Computed values

Calculations on the Ir–Bi pair (neutral atoms, isolated) (lowest electronic state found, the interaction energy over the bare nuclei's repulsion) with scalar-relativistic r2SCAN (remark: not checked against measurements) yield a screening function (0.45 Å apart) of 0.0405, a screening function (0.5 Å apart) of 0.0313, a screening function (0.6 Å apart) of 0.0198, a screening function (0.7 Å apart) of 0.0130, a screening function (0.8 Å apart) of 0.00877 and a screening function (0.9 Å apart) of 0.00602.

Calculations on the Cd–Hf pair (neutral atoms, isolated) (lowest electronic state found, the interaction energy over the bare nuclei's repulsion) with scalar-relativistic r2SCAN (remark: not checked against measurements) yield a screening function (0.9 Å apart) of 0.00733 and a screening function (1 Å apart) of 0.00504.

Calculations on the Mg–La pair (neutral atoms, isolated) (lowest electronic state found, the interaction energy over the bare nuclei's repulsion) with scalar-relativistic r2SCAN (remark: not checked against measurements) yield a screening function (0.6 Å apart) of 0.0443, a screening function (0.7 Å apart) of 0.0313 and a screening function (0.8 Å apart) of 0.0220.

With scalar-relativistic r2SCAN, we obtain for the H–Co pair (neutral atoms, isolated) (lowest electronic state found, the interaction energy over the bare nuclei's repulsion) (remark: not checked against measurements) a screening function (0.05 Å apart) of 0.694, a screening function (0.07 Å apart) of 0.614, a screening function (0.1 Å apart) of 0.519, a screening function (0.125 Å apart) of 0.458, a screening function (0.15 Å apart) of 0.407 and a screening function (0.2 Å apart) of 0.323.

Calculations on the N–Mn pair (neutral atoms, isolated) (lowest electronic state found, the interaction energy over the bare nuclei's repulsion) with scalar-relativistic r2SCAN (remark: not checked against measurements) yield a screening function (0.4 Å apart) of 0.116, a screening function (0.45 Å apart) of 0.0951, a screening function (0.5 Å apart) of 0.0766, a screening function (0.6 Å apart) of 0.0479, a screening function (0.7 Å apart) of 0.0292 and a screening function (0.8 Å apart) of 0.0177.

With scalar-relativistic r2SCAN, we obtain for the Si–As pair (neutral atoms, isolated) (lowest electronic state found, the interaction energy over the bare nuclei's repulsion) (remark: not checked against measurements) a screening function (1.8 Å apart) of -0.000560 and a screening function (2 Å apart) of -0.000976.

Calculations on the Ga–Ba pair (neutral atoms, isolated) (lowest electronic state found, the interaction energy over the bare nuclei's repulsion) with scalar-relativistic r2SCAN (remark: not checked against measurements) yield a screening function (0.3 Å apart) of 0.122, a screening function (0.35 Å apart) of 0.0963, a screening function (0.4 Å apart) of 0.0767, a screening function (0.45 Å apart) of 0.0606, a screening function (0.5 Å apart) of 0.0486 and a screening function (0.6 Å apart) of 0.0327.

With scalar-relativistic r2SCAN, we obtain for the Cu–La pair (neutral atoms, isolated) (lowest electronic state found, the interaction energy over the bare nuclei's repulsion) (remark: not checked against measurements; r2SCAN's free La atom has a configuration that isn't the lowest in CCSD(T)) a screening function (1.6 Å apart) of 0.000534, a screening function (1.8 Å apart) of 0.000139, a screening function (2 Å apart) of -5.45e-05 and a screening function (2.2 Å apart) of -0.000155.

Calculations on the As–Br pair (neutral atoms, isolated) (lowest electronic state found, the interaction energy over the bare nuclei's repulsion) with scalar-relativistic r2SCAN (remark: not checked against measurements) yield a screening function (0.25 Å apart) of 0.175, a screening function (0.3 Å apart) of 0.136, a screening function (0.35 Å apart) of 0.106, a screening function (0.4 Å apart) of 0.0845, a screening function (0.45 Å apart) of 0.0679 and a screening function (0.5 Å apart) of 0.0551.

With scalar-relativistic r2SCAN, we obtain for the Ne–Co pair (neutral atoms, isolated) (lowest electronic state found, the interaction energy over the bare nuclei's repulsion) (remark: not checked against measurements; r2SCAN's free Co atom has a configuration that isn't the lowest in CCSD(T)) a screening function (2.2 Å apart) of 0.000105, a screening function (2.4 Å apart) of 5.47e-05 and a screening function (2.6 Å apart) of 2.71e-05.

With scalar-relativistic r2SCAN, we obtain for the O–In pair (neutral atoms, isolated) (lowest electronic state found, the interaction energy over the bare nuclei's repulsion) (remark: not checked against measurements) a screening function (1.1 Å apart) of 0.00702, a screening function (1.2 Å apart) of 0.00433, a screening function (1.3 Å apart) of 0.00238, a screening function (1.4 Å apart) of 0.00100, a screening function (1.5 Å apart) of 6.31e-05 and a screening function (1.6 Å apart) of -0.000553.

Calculations on the S–Pb pair (neutral atoms, isolated) (lowest electronic state found, the interaction energy over the bare nuclei's repulsion) with scalar-relativistic r2SCAN (remark: not checked against measurements) yield a screening function (0.3 Å apart) of 0.123, a screening function (0.35 Å apart) of 0.0966, a screening function (0.4 Å apart) of 0.0770, a screening function (0.45 Å apart) of 0.0618, a screening function (0.5 Å apart) of 0.0501 and a screening function (0.6 Å apart) of 0.0342.

With scalar-relativistic r2SCAN, we obtain for the Co–Bi pair (neutral atoms, isolated) (lowest electronic state found, the interaction energy over the bare nuclei's repulsion) (remark: not checked against measurements) a screening function (0.35 Å apart) of 0.0863, a screening function (0.4 Å apart) of 0.0676, a screening function (0.45 Å apart) of 0.0539, a screening function (0.5 Å apart) of 0.0432, a screening function (0.6 Å apart) of 0.0276 and a screening function (0.7 Å apart) of 0.0180.

With scalar-relativistic r2SCAN, we obtain for the Be–Rh pair (neutral atoms, isolated) (lowest electronic state found, the interaction energy over the bare nuclei's repulsion) (remark: not checked against measurements) a screening function (0.4 Å apart) of 0.113, a screening function (0.45 Å apart) of 0.0911, a screening function (0.5 Å apart) of 0.0744, a screening function (0.6 Å apart) of 0.0511, a screening function (0.7 Å apart) of 0.0353 and a screening function (0.8 Å apart) of 0.0239.

Calculations on the Si–Ge pair (neutral atoms, isolated) (lowest electronic state found, the interaction energy over the bare nuclei's repulsion) with scalar-relativistic r2SCAN (remark: not checked against measurements) yield a screening function (0.2 Å apart) of 0.264, a screening function (0.25 Å apart) of 0.207, a screening function (0.3 Å apart) of 0.162, a screening function (0.35 Å apart) of 0.127, a screening function (0.4 Å apart) of 0.102 and a screening function (0.45 Å apart) of 0.0830.

Calculations on the Ni–Kr pair (neutral atoms, isolated) (lowest electronic state found, the interaction energy over the bare nuclei's repulsion) with scalar-relativistic r2SCAN (remark: not checked against measurements) yield a screening function (1.2 Å apart) of 0.00335, a screening function (1.3 Å apart) of 0.00229, a screening function (1.4 Å apart) of 0.00154, a screening function (1.5 Å apart) of 0.00102, a screening function (1.6 Å apart) of 0.000671 and a screening function (1.8 Å apart) of 0.000290.